* tetragonal Fe2NiGa [P4/mmm], point defect Fe_Ga (q = 0), 32-atom cell, from the pure elements: MACE-MPA-0 (machine-learned potential) formation energy 0.72 eV
* Mg3AuZn8 [Cm], neutral Zn-on-Mg antisite (next to 1 Au, 3 Mg and 12 Zn), 36-atom cell, from the pure elements: DFT-HSE06 (remark: doubtful: it includes the strain energy of another functional's geometry) formation energy 0.54 eV
* monoclinic Sr3YPt8 [Cm], point defect V_Sr (q = 0) (next to 12 Pt and 4 Sr), 36-atom cell, from the pure elements: DFT-PBEsol formation energy 2.10 eV
* trigonal ordered TiMoS3.5Te0.5 [P3m1], point defect Te_S (q = 0) (site 6 of 7), 36-atom cell, from the pure elements: HSE06+D3(BJ) (remark: doubtful: it includes the strain energy of another functional's geometry) formation energy 0.90 eV
* trigonal ordered Si0.5Ge0.125Sn0.375 [P3m1], point defect V_Si (q = 0) (site 3 of 4), 32-atom cell, from the pure elements: SevenNet-l3i5 (machine-learned potential) formation energy 1.21 eV
* Hf2NbAl [P4/mmm], neutral Nb-on-Al antisite, 32-atom cell, from the pure elements: PET-OMat-S (machine-learned potential) formation energy 1.66 eV
* tetragonal Pd7InSb2 [I4/mmm], point defect V_Sb (q = 0), 30-atom cell, from the pure elements: DFT-PBEsol formation energy 3.33 eV
* In8PAs7 [Pm], neutral As vacancy (site 5 of 7), 32-atom cell, from the pure elements: DFT-r2SCAN formation energy 2.70 eV
* monoclinic In3NPSb [Cm], point defect P_N (q = 0) (site 2 of 2), 36-atom cell, from the pure elements: SevenNet-0 (machine-learned potential) formation energy -1.16 eV
* monoclinic In2AlP3 [Pm], point defect P_Al (q = 0) (site 2 of 2), 24-atom cell, from the pure elements: r²SCAN+D3(BJ)-ATM formation energy 3.32 eV
* rhombohedral Y8Si3Te3Se [R-3m], point defect V_Y (q = 0) (6-fold site), 30-atom cell, from the pure elements: DFT-PBEsol formation energy 4.39 eV
* monoclinic TiSn2PtSe8 [P2/m], point defect V_Se (q = 0) (next to 2 Sn and 1 Ti), 24-atom cell, from the pure elements: rVV10 formation energy 0.75 eV
* Ta5VCN5 [P3m1], neutral C-on-N antisite (site 1 of 5), 48-atom cell, from the pure elements: DFT-HSE06 (remark: doubtful: it includes the strain energy of another functional's geometry) formation energy 1.81 eV
* tetragonal Ca2NbPt3Ge4 [P-4m2], point defect Pt_Ge (q = 0) (site 2 of 3), 30-atom cell, from the pure elements: DFT-PBEsol formation energy 0.70 eV
* rhombohedral La3Y5S8 [R-3m], point defect V_La (q = 0), 32-atom cell, from the pure elements: BEEF-vdW (remark: doubtful: it includes the strain energy of another functional's geometry) formation energy 1.39 eV
* trigonal LaRhIn [P31m], point defect V_In (q = 0), 27-atom cell, from the pure elements: rev-vdW-DF2 (remark: doubtful: it includes the strain energy of another functional's geometry) formation energy 1.99 eV